Simulation summary

## ZnAl2GeAs4 (space group I-4)
r2SCAN+rVV10 results
formation enthalpy: -0.40 eV/atom

## Nb4Fe5Ni2Si (space group C2/m, No. 12), (001)-oriented surface
r2SCAN results
γ_surf: 2.41 J m⁻²

## Mg(CN)2 (space group P-43m)
GW (G0W0 from r2SCAN) results
calculated bandgap energy: 11.18 eV

## TiCoRuGa (space group F-43m, No. 216)
r2SCAN results
magnetic moment per atom: 0.00 Bohr magnetons per atom

## Ni3Pt7B (space group Cmcm, No. 63)
r2SCAN results
formation enthalpy: -0.10 eV/atom

## RbTh2(AsO4)3 (space group C2/c)
r2SCAN results
magnetic moment per atom: 0.00 Bohr magnetons per atom

## Al2CS (space group I-42d)
r2SCAN+rVV10 results
ρ_calc: 2.69 g/cc
E_coh: 5.29 eV/atom

## Cu2O (dicopper oxide) (space group Pn-3m, No. 224)
r2SCAN results
magnetic moment per atom: 0.00 Bohr magnetons per atom

## Sr3Ge2As4 (space group P2/m)
r2SCAN results
ρ_calc: 4.78 g/cc
E_coh: 3.64 eV/atom
DOS at the Fermi level: 0.059 per eV per atom

## Y4Rh3 (space group I-43d, No. 220), (211)-oriented surface
RPBE results
adsorption energy of atomic nitrogen at the GGA-RPBE level: -1.27 eV

## MgAuScO3 (space group R3m, No. 160)
HSEsol results
calculated direct gap E_g^dir: 3.08 eV
calculated E_g (with SOC): 2.82 eV
ρ_calc: 6.79 g/cc
decomposition energy (negative if stable): 43 meV atom⁻¹

## Hf4AsN4Te (space group Cmmm, No. 65)
r2SCAN results
formation enthalpy: -1.47 eV/atom

## Ni2AlTaO6 (space group R3, No. 146), (10-17)-oriented surface
r2SCAN+U results
γ_surf: 1.25 J m⁻²

## antifluorite diberyllium carbide
HSE06 results
HSE06 hole complexity factor: 5.4
m_h* in the lightest direction (HSE06): 0.44 m_e
HSE06-calculated hole mass m_h along the highest-mass direction: 0.44 m_e
minimum vertical separation between the two highest valence bands near the VBM (HSE06): 0.00 eV
assured HSE06 complexity factor for holes: 5.4
assured DOS mass m_d* for holes from HSE06: 1.33 m_e

## Na2Mo7N12 (space group Cm, No. 8)
r2SCAN results
cell volume per atom: 11.5 Å³/atom

## Bi4Sb3Cl21 (space group R3, No. 146), Pb-on-Bi substitution (PbBi)
the study of a defect (r2SCAN+rVV10, against HSE06's band edges) results
formation energy of the defect with the Fermi level at mid-gap, under growth conditions that favour it: -0.11 eV